DFT results

Formula	Case	Theory	Remark	Result
amorphous Ga-Zn mixed oxide with a molar Ga-to-Zn ratio of 1:5	Ga atom (bonded to 4 O; 2.37 Å from the defect) at interstitial H (charge -1; as a hydroxyl; nearest metals Ga at 2.4 Å, Zn at 2.4 Å, Zn at 2.8 Å, Zn at 3.0 Å and Zn at 3.1 Å)	r²SCAN	not checked against measurements; a learned potential made the glass; metals trap two of the electrons, and in HSE06 such forms are almost never as stable as charge +1; includes a lasting rearrangement of the glass; without the cell's charged background, about 0.2 eV higher per unit of positive charge; with the core hole its sign may differ	initial-state Ga 1s core-level shift (CLS) from the mean Ga binding energy in the defect-free film 0.30 eV; initial-state Ga 1s core-level shift (CLS) from the same atom's binding energy in the pristine structure 0.11 eV
formation of Al(CH3)2* and H* from AlH(CH3)2* on the Al/Sc-terminated Al3Sc(111) slab at an initial coverage of 10.3 Sc* per nm²	1.16 nm² cell	rev-vdW-DF2	this method missed its lab check on clean surfaces' barriers; the program warned about an electronic state; it may split as it lands	forward barrier Ea,fwd, referenced to the adsorbed reactant 0.14 eV